Computed values

With revPBE+D3, we obtain for CaO3Sr2 (space group P-3m1) a stiffness matrix element C13 of 52.64 GPa, a stiffness matrix element C33 of 170.9 GPa, a stiffness matrix element C44 of 68.64 GPa, an isotropic Poisson ratio (VRH) of 0.220, a polycrystalline longitudinal elastic wave velocity v_l of 6.231 km/s and a shear sound speed (polycrystalline) of 3.732 km/s. With DFT-LDA, we obtain for ClHg2I (space group I4mm) a stiffness matrix element C13 of 20.68 GPa, a stiffness matrix element C33 of 103.2 GPa, a stiffness matrix element C44 of 5.06 GPa and an isotropic Poisson ratio (VRH) of 0.363. Calculations on C2NbTi (space group P4/mmm) with GGA-PBE yield a stiffness matrix element C13 of 109.8 GPa, a stiffness matrix element C33 of 633.3 GPa, a stiffness matrix element C44 of 185.9 GPa, a ħω_p (directional average) of 5.864 eV, an ab-plane unscreened plasma frequency of 5.799 eV and a c-axis Drude plasma frequency of 5.993 eV. With GFN1-xTB (tight binding), we obtain for ClCu2I (space group P3m1) a stiffness matrix element C13 of 39.55 GPa, a stiffness matrix element C33 of 83.62 GPa and a stiffness matrix element C44 of 11.00 GPa. Calculations on WRu2 (space group P-3m1) with r2SCAN meta-GGA yield a stiffness matrix element C13 of 160.7 GPa, a stiffness matrix element C33 of 535.0 GPa, a stiffness matrix element C44 of 68.92 GPa, an isotropic Poisson ratio (VRH) of 0.354, a polycrystalline longitudinal elastic wave velocity v_l of 5.492 km/s and a shear sound speed (polycrystalline) of 2.609 km/s. With GGA-PBEsol, we obtain for CaNaP (space group P-62m) a stiffness matrix element C13 of 22.75 GPa, a stiffness matrix element C33 of 99.60 GPa, a stiffness matrix element C44 of 34.75 GPa, an isotropic Poisson ratio (VRH) of 0.206, a polycrystalline longitudinal elastic wave velocity v_l of 6.191 km/s and a shear sound speed (polycrystalline) of 3.767 km/s. Calculations on BrCs2F (space group P4/mbm) with vdW-DF-C09 yield a stiffness matrix element C13 of 12.54 GPa, a stiffness matrix element C33 of 49.05 GPa, a stiffness matrix element C44 of 9.64 GPa, an isotropic Poisson ratio (VRH) of 0.296, a polycrystalline longitudinal elastic wave velocity v_l of 2.737 km/s and a shear sound speed (polycrystalline) of 1.474 km/s. Calculations on AlB2-type yttrium diboride (space group P6/mmm) with r2SCAN meta-GGA yield a stiffness matrix element C13 of 77.68 GPa, a stiffness matrix element C33 of 357.9 GPa, a stiffness matrix element C44 of 167.8 GPa, an isotropic Poisson ratio (VRH) of 0.142, a polycrystalline longitudinal elastic wave velocity v_l of 8.648 km/s and a shear sound speed (polycrystalline) of 5.585 km/s.